compound  case  theory  remark  binding energy (positive if bound) relative to interstitial F 5.9 Å into the amorphous SiO2 (Fermi level at the VBM of Si0.75Ge0.25) [eV]  binding energy (positive if bound) relative to interstitial F 5.9 Å into the amorphous SiO2 (Fermi level at mid-gap of Si0.75Ge0.25) [eV]  binding energy (positive if bound) relative to interstitial F 5.9 Å into the amorphous SiO2 (Fermi level at the CBM of Si0.75Ge0.25) [eV]
Si dangling bond (backed by three O) with added F near the interface of nitrided SiO2 on Si0.75Ge0.25(110) strained to Si  6.1 Å into the amorphous SiO2 from interface 1  r²SCAN  one site in one model; the site was built around H, so may be tight; a lower structure may be missing; not checked against measurements  3.57  3.30  3.02